{"compound": "Sr3Li2Fe2O5Se2", "space_group": "I4/mmm", "method": "r2SCAN+SOC", "total magnetic moment per atom [μB per atom]": 0.67}
{"compound": "tetragonal Ta2P", "space_group": "I4/mcm", "method": "DFT-PBEsol", "remark": "without LO-TO splitting", "maximum zone-center phonon frequency (no LO-TO splitting) [1/cm]": 397}
{"compound": "monoclinic Al2S3 (aluminium sulfide)", "space_group": "C2/c", "method": "r2SCAN-L", "calculated band gap [eV]": 1.15, "experiment": "Al2S3 (wurtzite): band gap 4.1 eV (298 K)"}
{"compound": "tellurantimony (antimony(III) telluride)", "system": "strained +3.38% in shear between [1-100] and [0001]", "method": "PET-MAD-S 1.6+D3(BJ) (machine-learned potential)", "elastic strain energy [meV per atom]": 2.184, "τ_shear [GPa]": 0.582}